{"compound": "monoclinic hafnium dioxide", "system": "interstitial oxygen (O_{i}), net spin 1 μB at charge +1 and 0 μB at charge 0", "method": "DFT (r2SCAN)", "remark": "the host also self-traps holes; such energies were too low in their lab check", "vertical photoionization energy (hole release from charge +1) [eV]": 1.92}
{"compound": "the gas-phase reaction Si(allyl)Me3 → SiMe3 + allyl", "method": "a collision-limit estimate on ωB97M(2)//PBE0-D3(BJ)", "remark": "not checked against measurements", "log10 of an upper bound on the high-pressure rate constant in s⁻¹ (200 °C)": -17.4, "log10 of an upper bound on the high-pressure rate constant in s⁻¹ (300 °C)": -11.1, "log10 of an upper bound on the high-pressure rate constant in s⁻¹ (400 °C)": -6.6}
{"compound": "w-AlN(0001) capacitor (Au(111) electrodes, shorted, V = 0)", "system": "8 cation planes thick, fcc Au strained to fit the film, abrupt single-domain model, planes counted from the interface that the polarization points away from", "method": "r2SCAN+rVV10", "remark": "not checked against measurements; the electrode is strained by up to 6.6%", "mean cation Bader charge in cation plane 7 [e]": 2.41, "mean cation Bader charge in cation plane 8 [e]": 2.33}
{"compound": "amorphous SiO2 with 4.1 OH per nm², carrying the product of Ru(chd)(CO)3 → Ru(chd)(CO)2* + CO", "system": "reaction Ru(chd)(CO)2* + H2 → Ru(chd)(CO)2(H2) (which leaves the surface), 1.45 nm² cell", "method": "optB88-vdW//r2SCAN+rVV10", "remark": "not checked against measurements; a higher saddle may lie on the way; one patch of a glass that a learned potential made; the precursor's own reaction is doubtful; the slab has a lower form", "activation barrier (from the adsorbed state) [eV]": 0.19, "transition-state energy (relative to the separated reactants) [eV]": 0.15, "largest barrier from a minimum on the path itself [eV]": 0.24}
{"compound": "InGaZnO4 (amorphous, quench rate = 270 K/ps)", "system": "Zn atom (bonded to 4 O; 3.99 Å from the defect) at an O vacancy holding two H (charge 0; as two H on metals; the missing O was bonded to 1 In, 1 Ga and 2 Zn; nearest metals Ga at 1.9 Å, Zn at 2.1 Å, Zn at 3.1 Å, In at 3.3 Å and In at 3.4 Å)", "method": "DFT (r2SCAN)", "remark": "not checked against measurements; a learned potential made the glass; includes a lasting rearrangement of the glass; with the core hole its sign may differ", "initial-state Zn 1s binding-energy shift (relative to its element's mean in the defect-free film) [eV]": -0.07, "initial-state Zn 1s binding-energy shift (relative to the same atom without the defect) [eV]": 0.04}
{"compound": "perovskite CaHfO3", "system": "(110) film at 0% biaxial strain, space group P-1, pseudocubic axes a ≤ b", "method": "PBEsol on r2SCAN+rVV10 geometries", "remark": "not checked against measurements", "mean Born effective charge of Ca along a [e]": 2.37, "mean Born effective charge of Ca along b [e]": 2.46, "mean Born effective charge of Ca along c [e]": 2.46, "mean Born effective charge of Hf along a [e]": 5.55, "mean Born effective charge of Hf along b [e]": 5.63, "mean Born effective charge of Hf along c [e]": 5.63}
{"compound": "Ir(111), with a quarter layer of O in fcc hollows (2×2), after adsorbing 7.9 Cl per nm²", "system": "1.02 nm² cell", "method": "rev-vdW-DF2//r2SCAN+rVV10", "remark": "r2SCAN+rVV10 missed its lab check on level shifts", "work function [eV]": 6.06, "change in work function from the unmodified surface [eV]": 0.22}
{"compound": "H3PO4 + SiF2(OH)(OSiH3) → SiF2(OH)(OP(O)(OH)2) + SiH3(OH) in water", "system": "undissociated molecules at 1 mol/L in pure water, no explicit solvent", "method": "PBE0-D3(BJ)/SMD//B3LYP-D4", "remark": "checked against only a few measurements", "Gibbs energy of reaction at 25 °C [kJ/mol]": 22.6}
{"compound": "an O vacancy with added N near the interface of amorphous Al2O3 on amorphous InGaZnO4", "system": "0.7 Å into the amorphous InGaZnO4 from interface 2", "method": "hybrid DFT (HSE06)", "remark": "one site in one model; includes a wider rearrangement of the stack; an unsure charge correction; this method missed its lab check", "transition level above valence band of amorphous InGaZnO4 (+3/+1) [eV]": 1.20}
{"compound": "R3c-LiTaO3, 180° wall on (10-10)", "system": "the X wall, at -3% biaxial strain across the polar axis", "method": "DFT (r2SCAN)", "wall width 2ξ of a tanh profile [Å]": 1.8}
{"compound": "dissociative electron attachment to gas-phase RuH2(CO) yielding H⁻ and RuH(CO)", "method": "PBE0-D3(BJ)//ωB97X-D3(BJ)", "remark": "not checked against measurements", "thermochemical threshold energy at 0 K [eV]": 2.20}
{"compound": "wurtzite zinc(II) oxide", "space_group": "P6_3mc", "system": "defect pair of a zinc vacancy defect and zinc-site gallium (VZn–GaZn), charge +1, spin 1, about Cs symmetry, nucleus: Zn with 4 O at 1.93 to 2.01 Å, 2.01 Å from the atom with the most spin, mean of 2 alike", "method": "DD-PBE0 on HSE06 geometries", "remark": "the isotropic part lacks core polarization", "isotropic ⁶⁷Zn hyperfine coupling a [MHz]": -8.97, "axial ⁶⁷Zn hyperfine coupling b (A∥ = a + 2b) [MHz]": 1.12}